HSE06 hybrid DFT predicts that Ni$_{2}$MnI$_{2}$ (P-3m1) has a calculated minimum direct energy gap of 1.62 eV.
r2SCAN+D4 predicts that CuBr2 (P21/c) has a calculated minimum direct energy gap of 0.65 eV.